Computed values

cubic Ca1 La1 O6 Ti2 (Fm-3m, No. 225) by PBE+U+SOC => V/N 12 Å³ per atom
monoclinic C4 Ta3 W1 (C2/c, No. 15) by r2SCAN meta-GGA => theoretical band-gap energy 0.0 eV
monoclinic Li7 Mn2 O6 Rb1 (C2/m, No. 12) by PBE+U => lattice parameter a 10.49 Å, lattice constant b 3.588 Å, cell length c 10.45 Å, interaxial angle β in the conventional cell 94.50 deg
orthorhombic Fe1 Mn1 Ni2 P2 (Pmn2₁, No. 31), under uniaxial strain of +1% in the [100] direction by PET-OMat-S (machine-learned potential) => V/N 11 Å³ per atom
monoclinic LN (LiNbO₃) (C2/m, No. 12), uniaxial strain ∥ [010]: +1.6%, transverse dimensions constant by HSE06@PBE => theoretical lowest direct bandgap 5.681 eV [lab value: unstrained LiNbO3 (R3c): smallest direct gap = 4.0 eV (single crystal, 298 K, direct transition)]
hexagonal tungsten monophosphide (WP) (P-6m2, No. 187) by DFT (PBE) (remark: without LO-TO splitting) => highest phonon wavenumber at q = 0 (without LO–TO splitting) 392 cm⁻¹
WMo (Cmme), -1% biaxial strain in the (010) plane by DFT (PBE) => longest center-to-vertex distance in the Mo coordination polyhedron 2.755 Å, strain perpendicular to the (010) plane 0.899 %
Heusler NbRu₂Al, under an applied pressure of 3 GPa by r2SCAN meta-GGA => DOS within ~0.2 eV of EF 0.043 states/eV per atom
HfZrN (Cmmm) by r2SCAN meta-GGA => lattice parameter a 7.527 Å, lattice constant b 7.666 Å, cell length c 3.276 Å, mass density 9.970 g/cm3, average nearest-neighbor distance 2.243 Å, minimum distance from N to its nearest neighbors 2.228 Å
cubic As4 Cu3 Mg3 (P-43m, No. 215) by DFT (PBE) => V/N 21 Å³ per atom
monoclinic Co1 Cu1 Te4 (P2₁/c, No. 14), (001) plane strained biaxially by +3% by DFT (PBEsol) => longest center-to-vertex distance in the Cu coordination polyhedron 2.871 Å, strain perpendicular to the (001) plane -1.600 %
trigonal I1 Mg1 P1 Zn1 (P3m1, No. 156), under an applied pressure of 2 GPa by DFT (PBE) => V/N 27 Å³ per atom
Na8Ti3SnO12 (C2) by HSE03 => theoretical lowest direct bandgap 4.423 eV
orthorhombic Pd1 Pt1 Si2 (Pmn2₁, No. 31), under uniaxial strain of +3% in the [010] direction by r2SCAN meta-GGA => longest center-to-vertex distance in the Si coordination polyhedron 2.860 Å, ⟨ε⊥⟩ -0.936 %
monoclinic Mo4 S1 Se5 Te2 (Pm, No. 6), under uniaxial strain of -0.75% in the [010] direction by PBE+D3(BJ) => lattice parameter a 5.742 Å, lattice constant b 3.286 Å, cell length c 12.89 Å, mass density 7.278 g/cm3, average nearest-neighbor distance 2.525 Å, minimum distance from Se to its nearest neighbors 2.524 Å
trigonal Bi1 Fe1 Mo1 P1 (P3m1, No. 156) by r2SCAN meta-GGA => magnetic moment 0.4 Bohr magnetons per atom